Computed values

methanol adsorbed on clean Ru(10-10), molecularly adsorbed at 1.09 per nm² by r²SCAN+rVV10 => shortest bond from adsorbate O to surface Ru 2.21 angstrom, largest change in carbon-oxygen bond length on adsorption 0.021 angstrom, largest change in oxygen-hydrogen bond length on adsorption 0.011 angstrom, largest change in carbon-hydrogen bond length on adsorption 0.006 angstrom